Calculated properties

* In4BSb5 (R3m): PBE computed band gap 0.00 eV
* artroeite (H2PbAlO2F3), -1.2% biaxial strain in the (001) plane: AM05 computed band gap 4.41 eV
* tetragonal VHfO4 (P-4m2): LDA+U computed band gap 0.24 eV
* rhombohedral ScGaO3 (R32): PBEsol0 computed band gap 6.32 eV